Calculated properties

Compound	Case	Method	Remark	Result
Mg dopant on the Ga sublattice at the (101̄0)-plane 180° domain wall in wurtzite GaN	zigzag IDB*, defect charge -1 e, 1 defect/197 Å² of domain wall, wall constrained to stay flat while moving	PBEsol on r²SCAN+rVV10 geometries	not checked against measurements	energy barrier for moving the defect-free domain wall over the same wall area 6.432 eV
amorphous Si₃N₄ surface with 4.3 NH₂ nm⁻² and 4.3 NH nm⁻²	reaction Mo(C6H6)2 → Mo(C6H6)* + C6H6 at a full inhibitor layer of acetic acid (bound by AcOH + NH2* → C2H3O2* + NH3; 4.3 per nm²), 1.16 nm² supercell, gas pressure 10 Pa	transition-state theory on optB88-vdW//r²SCAN+rVV10	not checked against measurements; from a constrained structure, not a true saddle; its edge-sharing tetrahedra may be unusually reactive; one patch of a glass that a learned potential made; the slab has a lower form; the true top may be higher; with estimated vibrations	activation energy for reaction out of the adsorbed state from the Arrhenius equation at 250 °C 1.29 eV; log10 of the forward rate constant from the adsorbed state (s⁻¹) at 250 °C -0.2
K–Ta pair (neutral atoms, isolated)	lowest state found, impact parameter b = 0, vs. E_cm	scalar-relativistic ωB97M-V	not checked against measurements; lacks spin-orbit coupling, which matters here	classical turning point at 1 eV 2.304 Å; classical turning point at 3 eV 2.006 Å; classical turning point at 10 eV 1.677 Å; classical turning point at 30 eV 1.392 Å; classical turning point at 100 eV 1.089 Å
non-crystalline SiO₂ with free OH at an areal density of 1.4 nm⁻²	etch step (*O)3Si(OH) + HF(g) → (*O)3SiF + H2O(g) (HF replacing OH), four-coordinate Si site, Si-O = 1.62/1.63/1.65/1.66 Å in the initial state, 1.62 Å bond dissociates, 1.45 nm² periodic cell	r²SCAN+rVV10	one patch of a glass that a learned potential made; one site of one small amorphous model; the surface is metastable, as it has a lower form	highest occupied level of the slab relative to the vacuum level before reaction -8.00 eV; slab conduction band minimum (CBM) including surface states, relative to vacuum, before reaction -2.21 eV; μ_⊥(TS) − μ_⊥(initial surface) per cell, positive toward the vacuum -0.03 e Å
Si-substituted Hf₀.₅Zr₀.₅O₂ in the antipolar orthorhombic Pbca structure (3.12% of cation sites) with uncompensated vacancies on 1.56% of the O sublattice	no applied stress, one SQS realization with cell contents Zr₁₆Hf₁₅SiO₆₃	r²SCAN+rVV10	-	ECN of Si 4.7; average bond length of Si 1.769 Å; ECN of Hf 6.7; average bond length of Hf 2.134 Å; ECN of Zr 6.7; average bond length of Zr 2.145 Å
interstitial H at the coincidence interface of RhAl(110) with O-terminated α-quartz SiO2(0001)	one solute atom per 1.25 nm², matched at 10:6 surface cells, rotated by 0°, SiO2 strained by 0.9% and -1.1%	RPBE	the same calculation in r2SCAN missed its lab check; an idealized interface, with no sites tried inside the SiO2; the partner has distorted; the conductor would break within itself first; the fracture surfaces are metastable; the bare oxygen-rich face may have a lower form	Δ(2γ_int) per solute atom in the Rice-Wang model, solute on the RhAl fracture surface (negative = embrittling) -0.14 eV
gas-phase reaction SiMeCl3 + H2O → SiCl3(OH) + CH4	-	ωB97M-V//PBE0-D3(BJ) in PySCF	-	ΔrH(298 K) -89.2 kJ/mol
Σ5 (210)[001] symmetric tilt grain boundary in β-Sn	-	r2SCAN	not checked against measurements	Griffith work of fracture of the perfect crystal on the boundary planes 1.01 J m-2